DFT results

Q: What does DFT-LDA give for a two-dimensional crystal of SnPbSSe (biaxially strained in plane by -0.75%)?
A: The computed bandgap energy is 1.1 eV.

Q: What does GGA-PBE give for MgBa₆Sc [P6̄m2, hexagonal] (in the unit cell of NaBa₆Sc)?
A: The density of states N(E) averaged over approximately E_F ± 0.2 eV is 2.089 states/eV per atom.

Q: What does GGA-PBEsol give for Cu₂HgSiTe₄ [Aem2, orthorhombic]?
A: The volume per atom is 27 Å^3/atom.

Task: estimate the r²SCAN result for a two-dimensional crystal of InGaSe₂ (remark: doubtful).
Answer: ionization potential 6.1 eV

Task: estimate the SevenNet-l3i5 (machine-learned potential) result for TiW₂AlCo₈ [P3m1, trigonal].
Answer: softest optical mode frequency at q = 0 (negative if unstable) 29.15 cm⁻¹

Task: estimate the GW (G0W0@PBE) result for Mo2SSe2Te [P3m1] (+2.25% shear strain between [11-20] and [0001]) (remark: doubtful).
Answer: computed lowest direct band-gap energy E_dir 1.266 eV

Task: estimate the GGA-PBEsol result for pyrochlore Yb₂Ti₂O₇ (remark: without LO-TO splitting).
Answer: highest phonon wavenumber at q = 0 (without LO–TO splitting) 790 cm⁻¹

Task: estimate the r²SCAN result for LaLuAl₂O₆ [P4/mmm, tetragonal].
Answer: CBM effective mass 0.51 m_0

Task: estimate the MS2 result for NbW2Ta [P2/m] (-0.8% biaxial strain in the (001) plane).
Answer: density of states N(E) averaged over approximately E_F ± 0.2 eV 0.699 states/eV per atom and ⟨v_F⟩ 5.730 10⁵ m/s

Task: estimate the HSE result for a two-dimensional crystal of In₃GaTe₂Se₂ (ε_yy = +2%, other strain components zero, y in-plane and ⊥ shortest lattice vector).
Answer: computed lowest direct band-gap energy E_dir 2.041 eV

Q: What does GGA-PBE give for Ga₃PAs₂ [P6₃mc, hexagonal]?
A: The ΔE_f is -0.3 eV atom⁻¹.

Task: estimate the GGA-PBE result for AuCu2Sn [Amm2] (-0.5% biaxial strain in the (001) plane).
Answer: computed bandgap energy 0.0 eV